DFT results

AuCdFrS2 (Cmme), 197Au Mössbauer parameters by r2SCAN+rVV10 => quadrupole splitting (Au) -5.82 mm/s, field gradient Vzz (Au) -53.5 ×10²¹ V/m², field gradient's asymmetry (Au) 0.40
AgAl2Au2Ca (P-3m1), 197Au Mössbauer parameters by r2SCAN => quadrupole splitting (Au) 1.29 mm/s, field gradient Vzz (Au) 12.1 ×10²¹ V/m², field gradient's asymmetry (Au) 0.00
Lu2Ir2O7 (Fd-3m), 193Ir Mössbauer spectrum by r2SCAN => quadrupole splitting (Ir) -1.46 mm/s, field gradient Vzz (Ir) -9.46 ×10²¹ V/m², field gradient's asymmetry (Ir) 0.00
AuBaLaTe3 (P2_1/m), 197Au Mössbauer parameters by r2SCAN+rVV10 => quadrupole splitting (Au) 0.81 mm/s, field gradient Vzz (Au) 7.56 ×10²¹ V/m², field gradient's asymmetry (Au) 0.20
AuBiIn (C2/m), 197Au Mössbauer parameters by r2SCAN+rVV10 => quadrupole splitting (Au) 1.15 mm/s, field gradient Vzz (Au) 10.9 ×10²¹ V/m², field gradient's asymmetry (Au) 0.02
Ir2NbV5 (P-4m2), 193Ir Mössbauer parameters by r2SCAN => quadrupole splitting (Ir) 0.12 mm/s, field gradient Vzz (Ir) 0.71 ×10²¹ V/m², field gradient's asymmetry (Ir) 0.97
AuSnTe3Y (P2_1/m), 197Au Mössbauer parameters by r2SCAN+rVV10 => quadrupole splitting (Au) -0.88 mm/s, field gradient Vzz (Au) -7.70 ×10²¹ V/m², field gradient's asymmetry (Au) 0.70
Pd12AuSn3 (P4/mmm), 197Au Mössbauer spectrum by r2SCAN => quadrupole splitting (Au) 0.24 mm/s, field gradient Vzz (Au) 2.24 ×10²¹ V/m², field gradient's asymmetry (Au) 0.00
AuFe2Pt3 (P4/mmm), 197Au Mössbauer parameters by r2SCAN => quadrupole splitting (Au) 0.20 mm/s, field gradient Vzz (Au) 1.91 ×10²¹ V/m², field gradient's asymmetry (Au) 0.00
IrNb6Ta (Cmmm), 193Ir Mössbauer parameters by r2SCAN => quadrupole splitting (Ir) -0.15 mm/s, field gradient Vzz (Ir) -0.87 ×10²¹ V/m², field gradient's asymmetry (Ir) 0.70
AuCuS (Cmcm), 197Au Mössbauer parameters by r2SCAN => quadrupole splitting (Au) -4.47 mm/s, field gradient Vzz (Au) -42.1 ×10²¹ V/m², field gradient's asymmetry (Au) 0.12
Bi2In6Ir (Amm2), 193Ir Mössbauer parameters by r2SCAN+rVV10 => quadrupole splitting (Ir) -0.44 mm/s, field gradient Vzz (Ir) -2.77 ×10²¹ V/m², field gradient's asymmetry (Ir) 0.39
Au2Ga2HfLa (P-6m2), 197Au Mössbauer parameters by r2SCAN => quadrupole splitting (Au) 2.62 mm/s, field gradient Vzz (Au) 24.7 ×10²¹ V/m², field gradient's asymmetry (Au) 0.00
Ir2Mg8Rh (Immm), 193Ir Mössbauer parameters by r2SCAN => quadrupole splitting (Ir) -1.52 mm/s, field gradient Vzz (Ir) -9.02 ×10²¹ V/m², field gradient's asymmetry (Ir) 0.76
Al9Ir2Y (I4_1/amd), 193Ir Mössbauer parameters by r2SCAN => quadrupole splitting (Ir) 2.42 mm/s, field gradient Vzz (Ir) 15.4 ×10²¹ V/m², field gradient's asymmetry (Ir) 0.34
Sc2IrZn (P4/mmm), 193Ir Mössbauer spectrum by r2SCAN => quadrupole splitting (Ir) 0.27 mm/s, field gradient Vzz (Ir) 1.75 ×10²¹ V/m², field gradient's asymmetry (Ir) 0.00
Ag4AuGa3Sr2 (P-4m2), 197Au Mössbauer parameters by r2SCAN => quadrupole splitting (Au) 0.71 mm/s, field gradient Vzz (Au) 6.68 ×10²¹ V/m², field gradient's asymmetry (Au) 0.00
InIrLaO6 (P-31c), 193Ir Mössbauer parameters by r2SCAN => quadrupole splitting (Ir) 0.17 mm/s, field gradient Vzz (Ir) 0.94 ×10²¹ V/m², field gradient's asymmetry (Ir) 1
La2Mg4PtAu (Amm2), 197Au Mössbauer spectrum by r2SCAN => quadrupole splitting (Au) 3.23 mm/s, field gradient Vzz (Au) 29.7 ×10²¹ V/m², field gradient's asymmetry (Au) 0.39
Al3AuSr2 (Fmmm), 197Au Mössbauer parameters by r2SCAN => quadrupole splitting (Au) 4.88 mm/s, field gradient Vzz (Au) 46.0 ×10²¹ V/m², field gradient's asymmetry (Au) 0.04
IrLi4O6Tc (C2), 193Ir Mössbauer parameters by r2SCAN => quadrupole splitting (Ir) -4.15 mm/s, field gradient Vzz (Ir) -26.7 ×10²¹ V/m², field gradient's asymmetry (Ir) 0.22
AgIrO4 (P-1), 193Ir Mössbauer spectrum by r2SCAN => quadrupole splitting (Ir) 1.26 mm/s, field gradient Vzz (Ir) 7.08 ×10²¹ V/m², field gradient's asymmetry (Ir) 0.99
AuC2GaZr4 (P-6m2), 197Au Mössbauer parameters by r2SCAN => quadrupole splitting (Au) -2.87 mm/s, field gradient Vzz (Au) -27.1 ×10²¹ V/m², field gradient's asymmetry (Au) 0.00
FeIrO6Sc (P-31c), 193Ir Mössbauer parameters by r2SCAN => quadrupole splitting (Ir) 0.53 mm/s, field gradient Vzz (Ir) 3.41 ×10²¹ V/m², field gradient's asymmetry (Ir) 0.00